First-principles data

Task: estimate the MACE-MPA-0 (machine-learned potential) result for KAgO in R3m.
Answer: elastic constant C11 36.42 GPa, elastic constant C12 30.98 GPa, elastic constant C13 27.72 GPa, elastic constant C33 37.81 GPa and elastic constant C44 9.46 GPa

Task: estimate the r2SCAN result for cubic TaSTe in F4̄3m, #216 (remark: doubtful: the cell is unstable against strain in DFT).
Answer: elastic constant C11 29.11 GPa, elastic constant C12 60.25 GPa and elastic constant C44 -10.35 GPa

Q: What does vdW-DF-C09 give for Nb3Si in Pm-3m (remark: doubtful: the cell is unstable against strain in DFT)?
A: The elastic constant C11 is 119.6 GPa, the elastic constant C12 is 222.6 GPa and the elastic constant C44 is 78.39 GPa.

Q: What does PBE give for cubic FeCo₂Pt in Fm3̄m, #225 (remark: doubtful: the cell is unstable against strain in DFT)?
A: The elastic constant C11 is 166.5 GPa, the elastic constant C12 is 213.8 GPa and the elastic constant C44 is 98.88 GPa.

Task: estimate the PBEsol result for cubic rubidium hexaiodopalladate(IV) in Fm3̄m, #225 (remark: doubtful).
Answer: elastic constant C11 12.76 GPa, elastic constant C12 15.71 GPa and elastic constant C44 8.10 GPa

Q: What does PET-MAD-S 1.6 (machine-learned potential) give for tetragonal ZrSi₅N₈ in I4̄, #82?
A: The elastic constant C11 is 264.7 GPa, the elastic constant C12 is 299.2 GPa, the elastic constant C13 is 189.8 GPa, the elastic constant C33 is 274.0 GPa and the elastic constant C44 is 127.0 GPa.

Q: What does PBE give for Mg6Zn2AlN in P4/mmm?
A: The elastic constant C11 is 80.38 GPa, the elastic constant C12 is 6.13 GPa, the elastic constant C13 is 13.04 GPa, the elastic constant C33 is 97.15 GPa and the elastic constant C44 is -6.44 GPa.

Q: What does LDA give for cubic BaFBr in F4̄3m, #216 (at p = 4 GPa)?
A: The elastic constant C11 is 72.68 GPa, the elastic constant C12 is 49.52 GPa and the elastic constant C44 is -41.86 GPa.

Q: What does PET-OMAD-S (machine-learned potential) give for cubic TiPd₂Ir in Fm3̄m, #225 (remark: doubtful: the cell is unstable against strain in DFT)?
A: The elastic constant C11 is 116.2 GPa, the elastic constant C12 is 266.8 GPa and the elastic constant C44 is 90.34 GPa.

Q: What does MACE-MPA-0 (machine-learned potential) give for cubic AgCu₂Ga in F4̄3m, #216?
A: The elastic constant C11 is 95.69 GPa, the elastic constant C12 is 110.8 GPa and the elastic constant C44 is 44.87 GPa.

Q: What does MACE-MPA-0 (machine-learned potential) give for trigonal K₄SbNbO₆ in P3, #143 (remark: doubtful: the cell is unstable against strain in DFT)?
A: The elastic constant C11 is 45.32 GPa, the elastic constant C12 is 79.78 GPa, the elastic constant C13 is 3.55 GPa, the elastic constant C33 is 106.0 GPa and the elastic constant C44 is 5.83 GPa.

Task: estimate the PET-OMAD-S (machine-learned potential) result for tetragonal RbTi₂CP in P4mm, #99.
Answer: elastic constant C11 103.9 GPa, elastic constant C12 68.16 GPa, elastic constant C13 22.14 GPa, elastic constant C33 63.45 GPa and elastic constant C44 0.28 GPa

Q: What does SevenNet-0+D3(BJ) (machine-learned potential) give for tetragonal HfZr₂TiSe₈ in I4̄2m, #121?
A: The elastic constant C11 is 142.4 GPa, the elastic constant C12 is 72.75 GPa, the elastic constant C13 is 71.38 GPa, the elastic constant C33 is 122.1 GPa and the elastic constant C44 is 2.77 GPa.

Task: estimate the MACE-MPA-0 (machine-learned potential) result for tetragonal LiPd₄PBi₂ in P4/mmm, #123.
Answer: elastic constant C11 65.14 GPa, elastic constant C12 33.83 GPa, elastic constant C13 20.72 GPa, elastic constant C33 69.38 GPa and elastic constant C44 -7.72 GPa

Q: What does PET-OMat-S (machine-learned potential) give for cubic Pt₂AgCu in Fm3̄m, #225?
A: The elastic constant C11 is 143.3 GPa, the elastic constant C12 is 170.8 GPa and the elastic constant C44 is 66.15 GPa.

Q: What does SevenNet-l3i5+D3(BJ) (machine-learned potential) give for LiPO3 in R3m?
A: The elastic constant C11 is 49.32 GPa, the elastic constant C12 is 24.37 GPa, the elastic constant C13 is -10.21 GPa, the elastic constant C33 is 22.36 GPa and the elastic constant C44 is -4.54 GPa.

Task: estimate the PBE result for MoAg in Pm-3m (remark: doubtful: the cell is unstable against strain in DFT).
Answer: elastic constant C11 60.26 GPa, elastic constant C12 228.7 GPa and elastic constant C44 114.7 GPa

Q: What does PET-MAD-S 1.6 (machine-learned potential) give for Zn2AgAl in F-43m (remark: doubtful: the cell is unstable against strain in DFT)?
A: The elastic constant C11 is 56.77 GPa, the elastic constant C12 is 99.07 GPa and the elastic constant C44 is 18.60 GPa.

Q: What does MACE-MPA-0 (machine-learned potential) give for rhombohedral SiNbO₄ in R3̄m, #166?
A: The elastic constant C11 is 214.2 GPa, the elastic constant C12 is 278.9 GPa, the elastic constant C13 is 245.5 GPa, the elastic constant C33 is 424.1 GPa and the elastic constant C44 is 224.1 GPa.

Q: What does MACE-MPA-0 (machine-learned potential) give for trigonal Fe₅Pd in P3̄m1, #164?
A: The elastic constant C11 is 212.2 GPa, the elastic constant C12 is 101.1 GPa, the elastic constant C13 is 67.00 GPa, the elastic constant C33 is 222.1 GPa and the elastic constant C44 is 20.37 GPa.

Q: What does PET-OMat-S+D3(BJ) (machine-learned potential) give for trigonal CaZn₂S₂Se in P3m1, #156 (remark: doubtful: the cell is unstable against strain in DFT)?
A: The elastic constant C11 is 59.92 GPa, the elastic constant C12 is 58.56 GPa, the elastic constant C13 is 36.76 GPa, the elastic constant C33 is 109.5 GPa and the elastic constant C44 is -95.91 GPa.

Q: What does EAM (force field) give for body-centered cubic gold?
A: The elastic constant C11 is 148.8 GPa, the elastic constant C12 is 156.7 GPa and the elastic constant C44 is 53.33 GPa.

Task: estimate the r2SCAN result for trigonal In₂GaNAs₂ in P3m1, #156 (remark: doubtful: the cell is unstable against strain in DFT).
Answer: elastic constant C11 36.91 GPa, elastic constant C12 120.0 GPa, elastic constant C13 44.70 GPa, elastic constant C33 158.3 GPa and elastic constant C44 26.27 GPa

Task: estimate the PET-OMat-S (machine-learned potential) result for cubic Cd₂Ge in Fm3̄m, #225.
Answer: elastic constant C11 37.23 GPa, elastic constant C12 42.53 GPa and elastic constant C44 -10.17 GPa

Task: estimate the LDA result for bcc nickel (remark: doubtful: the cell is unstable against strain in DFT).
Answer: elastic constant C11 196.7 GPa, elastic constant C12 254.2 GPa and elastic constant C44 174.2 GPa

Task: estimate the MACE-MPA-0 (machine-learned potential) result for trigonal Hg₂SbBr in P3m1, #156.
Answer: elastic constant C11 18.33 GPa, elastic constant C12 44.39 GPa, elastic constant C13 27.96 GPa, elastic constant C33 54.50 GPa and elastic constant C44 -6.05 GPa

Task: estimate the PET-OMAD-S (machine-learned potential) result for tetragonal Ag₄BN₂Cl in P4/mmm, #123.
Answer: elastic constant C11 113.2 GPa, elastic constant C12 63.07 GPa, elastic constant C13 66.12 GPa, elastic constant C33 118.4 GPa and elastic constant C44 -143.0 GPa

Task: estimate the LDA result for tetragonal SnCdO₂ in P4mm, #99 (remark: doubtful: the cell is unstable against strain in DFT).
Answer: elastic constant C11 47.30 GPa, elastic constant C12 79.23 GPa, elastic constant C13 22.76 GPa, elastic constant C33 31.16 GPa and elastic constant C44 -19.59 GPa

Q: What does SevenNet-0 (machine-learned potential) give for body-centered tetragonal indium metal (remark: doubtful)?
A: The elastic constant C11 is 30.41 GPa, the elastic constant C12 is 30.87 GPa, the elastic constant C13 is 29.33 GPa, the elastic constant C33 is 31.92 GPa and the elastic constant C44 is -0.27 GPa.
In the lab, it shows a C11 of 44.5 GPa (single crystal, 293 K), a C12 of 39.5 GPa (single crystal, 293 K), a C13 of 41.2 GPa (tetragonal, single crystal), a C33 of 44.4 GPa (single crystal, 293 K) and a C44 of 6.5 GPa (tetragonal, single crystal, 298 K, adiabatic).

Task: estimate the PET-OMat-S (machine-learned potential) result for Au2CuSn in P-6m2 (remark: doubtful: it relaxed to a cell whose proportions differ from the given one's by over 8%).
Answer: elastic constant C11 75.27 GPa, elastic constant C12 80.54 GPa, elastic constant C13 80.07 GPa, elastic constant C33 102.3 GPa and elastic constant C44 34.31 GPa

Task: estimate the SevenNet-0 (machine-learned potential) result for rhombohedral Li₂NbPO₆ in R3, #146.
Answer: elastic constant C11 127.1 GPa, elastic constant C12 172.8 GPa, elastic constant C13 8.96 GPa, elastic constant C33 97.71 GPa and elastic constant C44 -0.29 GPa

Q: What does PET-OMat-S (machine-learned potential) give for tetragonal Sn₂Al in I4/mmm, #139?
A: The elastic constant C11 is 40.94 GPa, the elastic constant C12 is 27.64 GPa, the elastic constant C13 is 12.46 GPa, the elastic constant C33 is 23.86 GPa and the elastic constant C44 is -7.47 GPa.